First-principles data

At the LDA on r²SCAN geometries level, the I3 (T2) stacking fault on (0001) in SiC [P63mc] shows a change in electron potential energy across the fault in the direction of the cation face of -0.250 eV.